First-principles data

Q: What does r2SCAN give for rock-salt ZnS (remark: doubtful: the gap is so narrow that the bands may be crossed or inverted)?
A: The calculated electronic band gap is 0.1 eV.
In experiments on ZnS (phase not stated), the band gap is 3.6 eV (bulk).

Task: estimate the optB88-vdW result for CsTiSSe in #25.
Answer: net magnetic moment μ 0.3 Bohr magnetons per atom

Task: estimate the MACE-MPA-0 (machine-learned potential) result for a 2D sheet of GeS (ε_biax = -3% in plane).
Answer: strain energy 12.77 meV atom⁻¹ and avg. in-plane σ_2D (tension > 0) -1.845 N/m

Task: estimate the PBE result for Sr2CdAlBi4 in #119.
Answer: mean atomic volume 31 Å^3/atom

Q: What does r2SCAN give for SnGeO4 in #65 (-1.2% [010] uniaxial strain)?
A: The mean atomic volume is 11 Å^3/atom.

Task: estimate the MACE-MPA-0 (machine-learned potential) result for Al3GaS6 in #146.
Answer: Hill shear modulus 39.44 GPa, VRH-averaged elastic modulus E 103.8 GPa, C11 159.6 GPa, C12 74.99 GPa, C13 53.42 GPa and C33 162.5 GPa

Task: estimate the HSE06 result for a 2D sheet of Bi3SbSe6 (remark: doubtful).
Answer: electron affinity χ 4.8 eV

Q: What does revTPSS give for Sn2GeSiO8 in #82 ((110)-plane biaxial strain: +0.8%)?
A: The calculated electronic band gap is 1.7 eV.

Task: estimate the r2SCAN result for Si2CGe in #160.
Answer: mean atomic volume 16 Å^3/atom

Task: estimate the PBE result for a 2D sheet of Pb3Ge5S3Se5.
Answer: average distance from each atom to its closest neighbor 2.580 Å, out-of-plane distance between the outermost atoms 8.759 Å, unit cell dimension a 3.997 Å, cell parameter along the b axis 9.036 Å and mean bond length between the Pb site and its 3 nearest neighbours 2.839 Å

Task: estimate the PBE result for CoAl in #187.
Answer: Drude plasma frequency for light polarized along c 8.243 eV, orientationally averaged ρλ figure of merit 7.916 10⁻¹⁶ Ω m², ρλ perpendicular to the c-axis 11.16 10⁻¹⁶ Ω m² and ρ_0λ along c 5.007 10⁻¹⁶ Ω m²

Q: What does LDA give for SnSiO4 in #65 (applied [001]–[010] shear of +2.25%) (remark: without LO-TO splitting)?
A: The maximum zone-center phonon frequency (no LO-TO splitting) is 848 cm^-1.

Q: What does r2SCAN give for Cr3PdN in #221 (remark: doubtful)?
A: The mean atomic volume is 11 Å^3/atom.

Q: What does PBEsol give for PdSb2 in C2/c (-2.4% biaxial strain in the (001) plane)?
A: The strain energy is 9.829 meV atom⁻¹ and the half-trace of the in-plane stress tensor (compression negative) is -2.682 GPa.

Q: What does SevenNet-0 (machine-learned potential) give for Tl2SnF6 in #164?
A: The mean atomic volume is 18 Å^3/atom.

Task: estimate the PET-OMat-S+D3(BJ) (machine-learned potential) result for LaScAl2O6 in #44 (+4.5% (010) biaxial strain, out-of-plane dimension fixed).
Answer: strain energy 54.42 meV atom⁻¹ and half-trace of the in-plane stress tensor (compression negative) 16.74 GPa